Compound	Case	Method	Remark	Result
InGaZnO4 (amorphous, OH coverage 6.9 nm⁻²)	reaction O-H* + InCl3 → O-InCl2* + HCl (first ligand exchange), 1.16 nm² cell	r2SCAN+rVV10	one patch of a glass that a learned potential made	highest occupied level of the slab (before the step, relative to vacuum) -5.86 eV; lowest unoccupied level of the slab (before the step, relative to vacuum) -3.99 eV; change in the cell's outward dipole (at the transition state, from the surface before the step) -0.50 e Å
HNEtMe adsorbed on bare C54-TiSi2(001)	coverage 0.64 per nm², intact	r2SCAN+rVV10	the thin slab distorts; the surface is metastable, as it has a lower form	shortest bond from adsorbate N to surface Ti 2.31 Å; largest change in C-N bond length on adsorption 0.033 Å; largest change in C-H bond length on adsorption -0.015 Å
a free-standing (001) film of 6 cation layers cut from anatase (I41/amd) TiO2	2×2 cell, with 6 H2O taken up on each face per 57 Å² cell	one-shot HSE06 on r2SCAN+rVV10 orbitals and geometries	not checked against measurements; some molecules are loosely bound and turn easily; sensitive to the arrangement of H; the k-mesh can miss a band edge	ionisation energy (face with the higher vacuum level) 6.91 eV; ionisation energy (face with the lower vacuum level) 6.84 eV
a-SiO2 with an OH site density of 4.1 sites/nm²	reaction O-H* + MoCl5 → O-MoCl4* + HCl at a full inhibitor layer of pivalic acid (bound by tBuCOOH + OH* → C5H9O2* + H2O; 2.8 per nm²), less one molecule per cell,, 1.45 nm² cell, gas at 10 Pa	transition-state theory on optB88-vdW//r2SCAN+rVV10	not checked against measurements; one patch of a glass that a learned potential made; the slab has a lower form; with estimated vibrations	Arrhenius activation energy of the reaction from the adsorbed state (400 °C) 1.07 eV; log10 of the rate constant of the reaction from the adsorbed state in s⁻¹ (400 °C) 5.2; log10 of the reverse rate constant in s⁻¹ (400 °C) 8.5; Arrhenius activation energy of desorption of the gaseous product (400 °C) 0.27 eV; log10 of the rate constant of desorption of the gaseous product in s⁻¹ (400 °C) 12.3; log10 of the reaction probability per collision (400 °C) -3.5